crystal & space group & case & functional & remark & result \\
\hline
C3H6N10Te3 & P1, #1 & at 2 GPa & rev-vdW-DF2 & - & DOS near E_F (about ±0.4 eV) 0.144 states/eV per atom \\
Mo2IrO6 & P-3m1, #164 & - & DFT-HSE06 & not the ground state & net magnetic moment μ 0.43 μ_B/atom \\